## ZrTi₂MoN₄ (space group P4/mmm)
MACE-MPA-0 (machine-learned potential) results
K_0: 244 GPa

## cubic perovskite BaNbO₃ (space group Pm-3m)
LDA results
K_0: 203 GPa

## NbMo₃N₄ (space group P2/m)
PET-MAD-S 1.6 (machine-learned potential) results
K_0: 288 GPa

## Ga2AlN3 (space group I-4m2)
LDA results
K_0: 200 GPa

## Li6CoMnN4 (space group I222)
PET-OMat-S (machine-learned potential) results
K_0: 91 GPa

## Ti3Hg (space group Pm-3m)
PBE results
K_0: 116 GPa

## Mg2WGeO6 (space group R3)
PET-OMat-S (machine-learned potential) results
K_0: 129 GPa

## ScAlN₂ (space group P4/mmm)
PBEsol results
K_0: 227 GPa

## TlAlPAs (space group Pmn2₁)
PET-OMat-S (machine-learned potential) results
K_0: 57 GPa

## Rb₂ThF₆ (space group P-62m), at the lattice parameters of K₂ThF₆
PBEsol results
K_0: 71 GPa

## In₄SbP₃ (space group P-43m)
SevenNet-l3i5 (machine-learned potential) results
K_0: 47 GPa

## CTiO₄ (space group F-43m)
MACE-MPA-0 (machine-learned potential) results
K_0: 131 GPa

## MgZn₂O₃ (space group P3m1)
CHGNet 0.3.0 (machine-learned potential) results
K_0: 113 GPa

## Y2Sc2AlN5 (space group R3m)
PET-OMAD-S (machine-learned potential) results
K_0: 188 GPa

## K2FeCoSe4 (space group C2)
MACE-MPA-0 (machine-learned potential) results
K_0: 19 GPa

## CrHfCN (space group P4/mmm)
PBEsol results
K_0: 252 GPa